Simulation summary

amorphous SiO2 with 4.1 OH per nm², reaction [C2F3O2]* + Hf(NMe2)4 → NMe2* + [C2F3O2]Hf(NMe2)3 (Hf(NMe2)4 = tetrakis(dimethylamido)hafnium) at a full inhibitor layer of CF3COOH (bound by CF3COOH + OH* → C2O2F3* + H2O; 3.4 per nm²), less one molecule per cell,, 1.45 nm² cell, gas at 10 Pa; transition-state theory on rev-vdW-DF2//r²SCAN+rVV10 (remark: not checked against measurements; a higher saddle may lie on the way; an unconfirmed saddle; one patch of a glass that a learned potential made; the separated products may be too high; the slab has a lower form; with estimated vibrations); log10 of net reaction events per site per second at 150 °C, disregarding competing reactions: -3.6; log10 of net reaction events per site per second at 250 °C, disregarding competing reactions: -3.9; log10 of net reaction events per site per second at 350 °C, disregarding competing reactions: -4.1
clean Mo(110), reaction Ru(tmm)(CO)3 → C7H5O3Ru* + H* (by C-H scission; Ru(tmm)(CO)3 = tricarbonyl(trimethylenemethane)ruthenium) at a full inhibitor layer of trimethoxy(propyl)silane (bound by Si(nPr)(OMe)3 → SiC5H13O2* + CH2O* + ½ H2; 2.0 per nm²), in-plane cell area 1.54 nm², pressure of the gas 10 Pa; transition-state theory on r²SCAN+rVV10 (remark: not checked against measurements; an unconfirmed saddle; assumes that the H is carried off; with estimated vibrations); log10 of net reaction events per site per second at 150 °C, disregarding competing reactions: -2.0; log10 of net reaction events per site per second at 250 °C, disregarding competing reactions: -2.2; log10 of net reaction events per site per second at 350 °C, disregarding competing reactions: -2.3
hydroxylated m-ZrO2(-111) with 4.5 × 10¹⁴ bridging OH/cm², reaction C6H11* + H2 → C6H12 + H* at a full inhibitor layer of 3-hexyne (bound by hexyne + H* → C6H11*; 3.0 per nm²), in-plane cell area 1.33 nm², pressure of the gas 10 Pa; transition-state theory on optB88-vdW//r²SCAN+rVV10 (remark: r2SCAN+rVV10 missed its lab check on layers' densities and losses; the adsorbed and transition states count from slightly different forms of the surface; the reference surface relaxed to a lower form; with estimated vibrations); log10 of net reaction events per site per second at 150 °C, disregarding competing reactions: -30.5; log10 of net reaction events per site per second at 250 °C, disregarding competing reactions: -24.3; log10 of net reaction events per site per second at 350 °C, disregarding competing reactions: -20.1; log10 of net reaction events per site per second at 450 °C, disregarding competing reactions: -17.0
4H-SiC(0001) slab with every top-layer silicon atom terminated by one OH group, reaction O-H* + MoCl5 → O-MoCl4* + HCl, in-plane cell area 0.98 nm², pressure of the gas 10 Pa; transition-state theory on rev-vdW-DF2//r²SCAN+rVV10 (remark: this method missed its lab check on sticking probabilities; a higher saddle may lie on the way; on the hexagonally stacked one of this polytype's two terraces); log10 of net reaction events per site per second at 150 °C, disregarding competing reactions: -5.9; log10 of net reaction events per site per second at 250 °C, disregarding competing reactions: -5.3; log10 of net reaction events per site per second at 350 °C, disregarding competing reactions: -4.8; log10 of net reaction events per site per second at 450 °C, disregarding competing reactions: -4.4
amorphous HfO2 with 6.7 OH per nm², reaction OH* + imidazole → N2C3H3* + H2O, 1.19 nm² cell, gas at 10 Pa; transition-state theory on ωB97M-V//r²SCAN+rVV10 (remark: r2SCAN+rVV10 missed its lab check on sticking probabilities; an upper limit; one patch of a glass that a learned potential made; other bonds change too; the product can fall back, so it assumes a further step that takes 1 s; with estimated vibrations); log10 of net reaction events per site per second at 150 °C, disregarding competing reactions: -5.9; log10 of net reaction events per site per second at 250 °C, disregarding competing reactions: -1.5; log10 of net reaction events per site per second at 350 °C, disregarding competing reactions: 0.4; log10 of net reaction events per site per second at 450 °C, disregarding competing reactions: 0.9
clean Ru(0001), reaction Ru(chd)(CO)3 → Ru(chd)(CO)2* + CO* (Ru(chd)(CO)3 = tricarbonyl(1,3-cyclohexadiene)ruthenium) at a full inhibitor layer of bis(dimethylamino)dimethylsilane (bound by SiMe2(NMe2)2 → SiC6H17N2* + ½ H2; 1.9 per nm²), less one molecule per cell,, in-plane cell area 1.57 nm², pressure of the gas 10 Pa; transition-state theory on optB88-vdW//r²SCAN+rVV10 (remark: not checked against measurements; an unconfirmed saddle; the product can fall back, so it assumes a further step that takes 1 s; with estimated vibrations); log10 of net reaction events per site per second at 150 °C, disregarding competing reactions: 3.7; log10 of net reaction events per site per second at 250 °C, disregarding competing reactions: 3.3; log10 of net reaction events per site per second at 350 °C, disregarding competing reactions: 3.1
bare W(110), reaction [C2H3O2]* + Hf(NEtMe)4 → NEtMe* + [C2H3O2]Hf(NEtMe)3* (Hf(NEtMe)4 = tetrakis(ethylmethylamido)hafnium) at a full inhibitor layer of acetic acid (bound by AcOH → C2H3O2* + ½ H2; 7.4 per nm²), 1.48 nm² cell, gas at 10 Pa; transition-state theory on r²SCAN+rVV10 (remark: not checked against measurements; a surface atom is drawn up, over an unknown barrier; from a constrained structure, not a true saddle; the final products' energy is unknown; with estimated vibrations); log10 of net reaction events per site per second at 150 °C, disregarding competing reactions: -95.7; log10 of net reaction events per site per second at 250 °C, disregarding competing reactions: -78.8; log10 of net reaction events per site per second at 350 °C, disregarding competing reactions: -67.3
native copper oxide modeled as Cu2O(100) with 5.6 bridging OH nm⁻², reaction HfCl4 → HfCl3* + Cl* (with one of the surface's OH pulled off it and onto the Hf), in-plane cell area 1.43 nm², pressure of the gas 10 Pa; transition-state theory on optB88-vdW//r²SCAN+rVV10 (remark: r2SCAN+rVV10 missed its lab check on sticking probabilities; a lower path may exist; the product can fall back, so it assumes a further step that takes 1 s); log10 of net reaction events per site per second at 150 °C, disregarding competing reactions: 3.4; log10 of net reaction events per site per second at 250 °C, disregarding competing reactions: 2.9; log10 of net reaction events per site per second at 350 °C, disregarding competing reactions: 1.1; log10 of net reaction events per site per second at 450 °C, disregarding competing reactions: -0.7